Computed values

formula & space group & case & functional & result \\
\hline
Y2Pt2Bi & P4/mbm & - & DFT (r2SCAN) & nearest-neighbour spacing d(Pt–Pt) 2.82 Å; nearest-neighbour Y–Pt distance 2.94 Å; nearest-neighbour Pt–Bi distance 3.15 Å \\
tetragonal PtMg$_{2}$BaGe & I4mm, tetragonal & - & DFT (r2SCAN) & bulk modulus 58 GPa \\
C9H14N2O2 & P-1 & - & r²SCAN+rVV10 shifted to the HSE06 gap & real part of the refractive index for E ∥ a at 589 nm 1.59; refractive index n for 589 nm light polarised at 3° to the c axis 1.65; n(589 nm, E nearly ⊥ ac) 1.69 \\
monoclinic ZnAgSr$_{3}$ & P2$_{1}$/m, monoclinic & - & DFT (r2SCAN) & C44 12.7 GPa; C55 9.6 GPa; C66 12.6 GPa; C15 -0.3 GPa; C25 1.9 GPa; C35 -3.2 GPa \\
tetragonal Ga$_{2}$InMg$_{3}$ & P4/mmm, tetragonal & - & DFT (r2SCAN) & wavelength of the reflectance dip 690 nm; dip reflectance 67 % \\
tetragonal IrRuGdSi$_{2}$ & I$\bar{4}$m2, tetragonal & gadolinium-155 Mössbauer spectra & DFT (r2SCAN) & Gd isomer shift relative to the SmPd$_{3}$ source 0.50 mm/s; quadrupole coupling eQV_zz at the Gd site -5.92 mm/s; electric field gradient (EFG) V$_{zz}$ at gadolinium nuclei -13.5 ×10²¹ V/m²; (V$_{xx}$ − V$_{yy}$)/V$_{zz}$ at the Gd site 0.00 \\
cubic OsV & Pm$\bar{3}$m, cubic & - & DFT (r2SCAN) & unscreened plasma energy of the conduction electrons 6.83 eV; lowest plasmon energy ħω_pl 12.14 eV; α$_{s}$ (opaque sample) 40 %; luminous transmittance of a 10 nm thick film 13 %; average interband ε₂ between 800 and 2500 nm 15 \\
hexagonal RuSc$_{6}$Sb$_{2}$ & P$\bar{6}$2m, hexagonal & - & DFT (r2SCAN) & n(Sc 3d) per atom summed over filled states 1.8; scandium 3d band centre (filled states only, Fermi level at zero) -1.73 eV; n(Ru 4d) per atom summed over filled states 7.5; ruthenium 4d band centre (filled states only, Fermi level at zero) -2.45 eV; n(Sb 5s) per atom summed over filled states 1.6; antimony 5s band centre (filled states only, Fermi level at zero) -10.08 eV \\
monoclinic SnSc$_{4}$AsTe$_{2}$ & P2/m, monoclinic & - & DFT (r2SCAN) & orbital-resolved DOS at E$_{F}$ for Sc 3d (eV⁻¹ per Sc atom) 0.57; orbital-resolved DOS at E$_{F}$ for Sn 5s (eV⁻¹ per Sn atom) 0.002; orbital-resolved DOS at E$_{F}$ for Sn 5p (eV⁻¹ per Sn atom) 0.096; orbital-resolved DOS at E$_{F}$ for As 4s (eV⁻¹ per As atom) 0.003; orbital-resolved DOS at E$_{F}$ for As 4p (eV⁻¹ per As atom) 0.040; orbital-resolved DOS at E$_{F}$ for Te 5s (eV⁻¹ per Te atom) 0.002 \\
tetragonal TlTh$_{2}$ & I4/mcm, tetragonal & - & DFT (r2SCAN) & atomic volume 31.2 Å^3/atom \\
rhombohedral Mn$_{3}$Cu$_{3}$Te$_{8}$ & R$\bar{3}$m, rhombohedral & - & hybrid DFT (HSE06) & theoretical E$_{g}$ 0.00 eV \\
Ba9In3O2 & P-3m1 & - & DFT (r2SCAN) & n(Ba 5p) per atom summed over filled states 5.9; barium 5p band centre (filled states only, Fermi level at zero) -14.29 eV; n(In 5s) per atom summed over filled states 1.7; indium 5s band centre (filled states only, Fermi level at zero) -4.64 eV; n(In 5p) per atom summed over filled states 3.4; indium 5p band centre (filled states only, Fermi level at zero) -0.57 eV \\
monoclinic K$_{2}$H$_{6}$TeO$_{10}$Se & C2/c, monoclinic & - & hybrid DFT (HSE06) & theoretical direct band gap 5.78 eV; theoretical E$_{g}$ (with SOC) 5.71 eV; theoretical smallest direct gap including spin–orbit coupling (SOC) 5.78 eV \\
orthorhombic Ga$_{2}$Zn$_{3}$Ba$_{3}$ & Cmcm, orthorhombic & - & DFT (r2SCAN) & ρλ product along the least favorable axis 65.7 ×10⁻¹⁶ Ω m² \\
tetragonal MnW$_{4}$ & I4/m, tetragonal & - & DFT (r2SCAN) & N(E$_{F}$) with SOC 0.93 per eV per atom; binding energy per atom relative to free atoms (SOC included) 6.58 eV per atom \\
trigonal Ga$_{2}$Ni$_{2}$Si & P$\bar{3}$m1, trigonal & - & DFT (r2SCAN) & bulk modulus 159 GPa \\